DFT results

crystal, symmetry, case, method, εs
KNa2VO4, I-42m, at 2.5 GPa, DFT-PBEsol, 7.1
KGeO6I, P312, +2.4% strain applied along the [1-100] axis, DFT (r2SCAN), 7.0
Cs3K2AuSb2, R-3m, +1.2% (0001) biaxial strain, DFT (r2SCAN), 12.5
wolframite-type ScTaO4, P2/c, -2% strain applied along the [100] axis, r2SCAN+D3(BJ), 21.7